First-principles data

7-cation-layer α-Al2O3(0001) slab (corundum, R-3c) in vacuum, bare (2×2) cell, 1 Ga_Al per 78 Å², dopants in the outermost cation layer, indexed on a 4.8 × 4.8 × 13.0 Å cell by PBEsol on r²SCAN+rVV10 geometries (remark: not checked against measurements) -> solution energy (taking up β-Ga2O3 and giving off corundum) -0.470 eV per Ga, doping-induced change in the vacuum level difference (dopant-side surface minus opposite surface) -0.02 eV
gaseous TiH3Cl, name: chlorotrihydridotitanium by binary-encounter-Bethe (BEB) theory on G0W0 levels//ωB97X-D3(BJ) (remark: not checked against measurements) -> Maxwellian EII rate coefficient at kT_e = 2 eV 1.7e-16 m³/s, Maxwellian EII rate coefficient at kT_e = 3 eV 1.7e-15 m³/s, Maxwellian EII rate coefficient at kT_e = 5 eV 1.2e-14 m³/s, Maxwellian EII rate coefficient at kT_e = 10 eV 6.2e-14 m³/s
rutile SnO2 (P42/mnm), Pd on Sn's site, in its lowest form at each charge by HSE06 (remark: the supercell may bias an open shell's anisotropy; not checked against measurements) -> dE_f/dε_∥ ((001) biaxial strain, tension positive, charge state +1, EF = E_VBM) 108 meV/%, slope of defect formation energy vs. tensile strain, uniaxial stress along [100], charge +1, Fermi level at the valence band edge 22 meV/%
a-SiO2 with 4.1 surface OH sites per nm², band of the O-H stretch of hydrogen-bonded OH bonded to Si (the higher in wavenumber of 2 such; one mode per cell) at the reacting site after the step O-H* + O-Ru(C5H5)* → (O)2Ru* + CpH (earlier: RuCp2 binds at O-H and loses Cp as CpH), lateral cell size 1.5 nm² by r²SCAN+rVV10 (remark: such values missed their lab check in r2SCAN+rVV10; one small patch, and a learned potential made the glass; the product may have lower forms) -> harm. freq. 3696 cm⁻¹, harmonic wavenumber ν̃ of the deuterated analogue (D instead of H) 2689 cm⁻¹
a single Os adatom on Rh(111) by RPBE (remark: the same calculation in r2SCAN+rVV10 missed its lab check on barriers; functionals disagree on its spin) -> lowest hopping diffusion barrier 0.294 eV
gas-phase proton-transfer reaction SiH2(CH3)2 + H2 → SiH3CH3 + CH4 by ωB97M-V//ωB97X-D3(BJ) -> Eckart tunneling correction factor for the highest transition state at 100 °C 14, Eckart tunneling correction factor for the highest transition state at 200 °C 3.5, Eckart tunneling correction factor for the highest transition state at 300 °C 2.2, Eckart tunneling correction factor for the highest transition state at 400 °C 1.7
monoclinic hafnium oxide (#14), Hf-site Ba paired with the F interstitial (Ba_Hf–F_i), charge -1, on the O site with 3 Hf at 2.04 to 2.14 Å, atom: Ba with 7 O at 2.41 to 2.70 Å and 1 F at 2.42 Å, part of the defect by r²SCAN ΔSCF (remark: such values missed their lab check, which had only other elements) -> Ba 3d XPS chemical shift vs. Ba on the Hf site (q = -2) 0.47 eV, initial-state contribution to the Ba 3d core-level shift relative to substitutional Ba on the Hf site in charge state -2 0.43 eV, final-state contribution to the Ba 3d core-level shift relative to Ba on the Hf site in charge state -2 0.04 eV
an O vacancy near the interface of HfSiO4 on Si(001), 0.9 Å into the amorphous HfSiO4 from interface 1, the upper (001) face of Si against HfSiO4, total charge 0, reaction: Si-Si + H2 → Si-H + H-Si by HISS (remark: one path at one site in one model; not checked against measurements) -> forward barrier height 1.56 eV, energy of the transition state relative to the final state 2.41 eV, energy difference between final and initial states, E_f − Ei -0.85 eV
amorphous In-Ga-Zn-O (In:Ga:Zn = 5:1:3), O atom (bonded to 2 In and 2 Zn; 3.79 Å from the defect) at an O vacancy holding two H (charge 0; as two H on metals; the missing O was bonded to 2 In and 2 Zn; nearest metals In at 2.1 Å, Zn at 2.3 Å, In at 2.4 Å, Zn at 2.6 Å and Zn at 3.7 Å) by HSE06 on r²SCAN geometries (remark: such values missed their lab check; a learned potential made the glass) -> electric quadrupole coupling constant C_Q of the O-17 nucleus -1.90 MHz
osmium (#194), vacancy-mediated Y diffusion, Os-site substitutional–vacancy pair, vacancy also on the Os site by RPBE on r²SCAN geometries (remark: the same calculation in r2SCAN missed its lab check on differences between solutes) -> Ea for diffusion, equilibrium cv 5.04 eV, activation energy for diffusion with a frozen-in vacancy concentration 1.97 eV
amorphous Si2N2O whose surface holds 1.7 NH2, 3.4 OH and 3.4 NH per square nanometre, recoil ejection of Si(OH) from the surface, Si(OH) given 21.47 eV along the outward surface normal as one unit, bound to the surface by 1 Si-O and 2 Si-N bonds, Si 2.26 Å beneath the top atom, 1.18 nm² cell, T = 0 K, one MD run by r²SCAN molecular dynamics (remark: a learned potential made the glass) -> angle of its flight from the normal (as the fragment of 1 Si, 1 N, 2 H and 1 O comes clear) 38 degrees, kinetic energy of its lateral motion (as the fragment of 1 Si, 1 N, 2 H and 1 O comes clear) 1.19 eV, kinetic energy of its rotation and vibration (as the fragment of 1 Si, 1 N, 2 H and 1 O comes clear) 1.30 eV, kinetic energy of the slab (as the fragment of 1 Si, 1 N, 2 H and 1 O comes clear) 3.43 eV, largest displacement in the slab (as the fragment of 1 Si, 1 N, 2 H and 1 O comes clear) 2.54 Å
reaction Cu(dmap)2* → Cu(dmap)* + dmap* on Al-terminated θ-CuAl2(001) precovered with 5.5 C2H5 per nm², 1.83 nm² cell, dmap: 1-dimethylamino-2-propoxide by harmonic transition-state theory on RPBE//rev-vdW-DF2 (remark: the surface itself rearranges; the layer rearranges into a higher form than its reference, and a lower one may exist; an adsorbed state may be short-lived; it may split as it lands; may be too fast, as any rise to the separated fragments isn't counted; the reactant is unbound in this method, so this means little) -> log₁₀ of the forward rate constant kf (s⁻¹) at 200 °C 6.5, log₁₀ of the forward rate constant kf (s⁻¹) at 300 °C 7.5, log₁₀ of the forward rate constant kf (s⁻¹) at 400 °C 8.2